Computed values

Y2ZrS5 (Pnma)
functional: r2SCAN meta-GGA
Y 4d orbital occupancy per atom: 1.8
Zr 4d orbital occupancy per atom: 2.6
S 3p orbital occupancy per atom: 4.7
S 3p-band center vs. VBM (occupied states): -2.52 eV

La3Pd3Cu2 (Cmcm, no. 63)
functional: r2SCAN meta-GGA
hyperbolic window width: 0.00 eV
average interband ε₂ between 800 and 2500 nm: 42

Cs2Dy2US6 (C2/m)
functional: r2SCAN+rVV10
Vzz(Cs): -13.3 ×10²¹ V/m²
(Vxx − Vyy)/Vzz at the Cs site: 0.04
magnitude of e²qQ/h at the Cs site: 1.11 MHz
highest Cs NQR frequency: 0.237 MHz

Sr2NiCmO6 (Fm-3m, no. 225)
functional: r2SCAN+U
convex hull distance ΔE_hull: 47 meV per atom
mass per unit volume: 7.29 g cm⁻³
total magnetic moment: 6 μB per formula unit
E_form (SOC): -2.514 eV/atom